Computed values

formula & symmetry & case & theory & remark & phonon mean free path (below which 50% of the heat is carried) [nm] \\
\hline
ZnInGaO$_4$ & No. 160 & tantalum substituting for gallium, single-mode RTA at T = 300 K, ordered approximant, net defect charge +2 e, 1×10²⁶ defects/m³, e-ph scattering omitted & PBEsol (partly with r²SCAN force constants) + T-matrix and Boltzmann transport & the same calculation in r2SCAN missed its lab check on dopants that give free carriers; the defect's scattering is probably a little low; the real, disordered material conducts heat much less well & 200 \\